## Sc₈AsP₅Se₂ (Immm, No. 71)
SevenNet-l3i5 (machine-learned potential) results
remark: without LO-TO splitting
highest zone-center phonon frequency: 298 cm⁻¹

## RbGaP (C2/m)
PET-MAD-S 1.6 (machine-learned potential) results
remark: without LO-TO splitting
highest zone-center phonon frequency: 290 cm⁻¹

## Fr₂TeCl₆ (Fm3̄m, No. 225)
PET-MAD-S 1.6 (machine-learned potential) results
remark: without LO-TO splitting
highest zone-center phonon frequency: 267 cm⁻¹

## CaSc2Te4 (I422)
PET-OMat-S (machine-learned potential) results
remark: without LO-TO splitting
highest zone-center phonon frequency: 255 cm⁻¹